DFT results

formula	system	functional	remark	result
Mg substituting for Ru at the coincidence interface of RuAl(110) with O-terminated α-quartz SiO2(0001)	substituting for Ru 1.9 Å from the interface plane, one solute atom per 1.26 nm², matched at 10:6 surface cells, rotated by 0°, SiO2 strained by 1.1% and -1%	r2SCAN meta-GGA	not checked against measurements; an idealized interface, with no sites tried inside the SiO2; the partner has distorted; may not be fully relaxed; the host has moments that may be an artifact; the interface was relaxed in a higher electronic state	segregation energy from a substitutional site in bulk RuAl (negative if bound) -1.54 eV
Mn in place of Al at the RuAl(110) / TiN(111) (N-terminated) coincidence interface	1.64 nm² of interface per solute atom, surface cell ratio 13:21, relative rotation 11.3°, residual TiN strain 1.7% / -1.2%	RPBE	not checked against measurements; an idealized interface, with no sites tried inside the TiN	segregation energy from a substitutional site in bulk RuAl (negative if bound) (most stable site) -0.02 eV
Mn_Al at the RuAl(110)//Ti(0001) CSL interface	replacing the most compressed Al, coverage one solute atom per 1.26 nm², 10:18 matching of surface cells, rotation 5.3°, Ti strain -2.2% and -4.2%	r2SCAN meta-GGA	not checked against measurements; an idealized interface, with no sites tried inside the Ti; a lower structure may exist; a lower, rearranged form isn't counted	segregation energy from a substitutional site in bulk RuAl (negative if bound) 0.06 eV
P on a Ru site at the Σ7 (321)[1̄11] symmetric tilt grain boundary of CsCl-structured RuAl	Γ = 1/1.00 atoms/nm²	r2SCAN meta-GGA	not checked against measurements	segregation energy from a substitutional site in bulk RuAl (negative if bound) (most stable site) -1.36 eV